Calculated properties

| Formula | Symmetry | Case | Method | Result |
|---|---|---|---|---|
| HfZr4Ag | P4/mmm | (110) surface, 4.4 Å film | r2SCAN+rVV10 | surface energy γ 1.69 J m⁻² |
| MgPdGa | - | (101̄0) slab, slab thickness of about 8 Å, surface indexed in the ordered cell | BLYP | calculated E_gap 0.00 eV |